Simulation summary

## U2N2Te (I4/mmm, No. 139), +3.6% shear strain between [100] and [001]
DFT-PBEsol results
average nearest-neighbor distance ⟨dNN⟩: 2.436 Å
shortest U–X distance (X in the first shell): 2.226 Å
distance from uranium to the furthest atom in its first coordination sphere: 2.233 Å

## Mg8SSe7 (P3m1, No. 156), -3% biaxial strain in the (0001) plane
hybrid DFT (HSE06) results
calculated energy gap: 3.66 eV